Compound & Space group & Theory & Result & experimental value \\
\hline
AgAu$_{2}$ & P-3m1 & r²SCAN & density 15.93 g/cm³; energy above competing phases 20 meV/atom; cohesive energy 3.26 eV/atom; states at Fermi level 0.26 per eV per atom & - \\
PbZrI$_{6}$ & P-31c & r²SCAN+rVV10 & density 5.26 g/cm³; energy above competing phases -5 meV/atom; cohesive energy 3.17 eV/atom & - \\
rhombohedral lanthanum ferrite & - & r²SCAN+U & density 6.63 g/cm³; energy above competing phases 6 meV/atom & LaFeO3 (orthorhombic, Pnma): density = 6.63 g/cm³ \\
Zr2O & I41/amd & r²SCAN & density 6.89 g/cm³; energy above competing phases 80 meV/atom; cohesive energy 6.65 eV/atom; states at Fermi level 0.33 per eV per atom & - \\
Sc$_{2}$Pt$_{5}$Al & Pbam & r²SCAN & density 14.34 g/cm³; energy above competing phases 3 meV/atom; cohesive energy 6.21 eV/atom; states at Fermi level 0.58 per eV per atom & - \\
MgPt$_{7}$ & Fm-3m & r²SCAN & density 18.96 g/cm³; energy above competing phases -18 meV/atom; cohesive energy 5.53 eV/atom; states at Fermi level 1.14 per eV per atom & - \\
PtTl$_{6}$Se$_{2}$ & R-3 & r²SCAN+rVV10 & density 10.03 g/cm³; energy above competing phases 54 meV/atom; cohesive energy 3.12 eV/atom; states at Fermi level 0.06 per eV per atom & - \\
Zn$_{2}$NiO$_{4}$ & P4$_{1}$22 & r²SCAN & density 6.01 g/cm³; energy above competing phases -5 meV/atom; cohesive energy 4.06 eV/atom & - \\
Pt2Zn & Pmma & r²SCAN & density 17.27 g/cm³; energy above competing phases 34 meV/atom; cohesive energy 4.70 eV/atom; states at Fermi level 0.54 per eV per atom & - \\
beta-MnTe$_{2}$O$_{5}$ & - & r²SCAN+U & density 5.22 g/cm³; energy above competing phases 13 meV/atom & - \\
Mg$_{23}$SnW$_{8}$O$_{48}$ & P1 & r²SCANh & density 5.88 g/cm³ & - \\
Ta$_{5}$Ni$_{6}$Sn$_{6}$ & Cm & r²SCAN & density 10.50 g/cm³; energy above competing phases 11 meV/atom; cohesive energy 5.36 eV/atom; states at Fermi level 0.29 per eV per atom & - \\
Nb$_{3}$AlC$_{2}$ & P6$_{3}$/mmc & r²SCAN & density 6.79 g/cm³; energy above competing phases 0 meV/atom; cohesive energy 6.99 eV/atom; states at Fermi level 0.24 per eV per atom & - \\
Pt$_{5}$AlSi & P4/mmm & r²SCAN & density 16.23 g/cm³; energy above competing phases 11 meV/atom; cohesive energy 5.98 eV/atom; states at Fermi level 0.43 per eV per atom & - \\
Cu34Ga11Al6 & R3m & GGA-PBEsol & density 8.03 g/cm³; states at Fermi level 0.18 per eV per atom & - \\
ReMnCo$_{2}$ & Cmcm & r²SCAN & density 11.94 g/cm³; energy above competing phases 77 meV/atom; cohesive energy 5.09 eV/atom; states at Fermi level 0.54 per eV per atom & - \\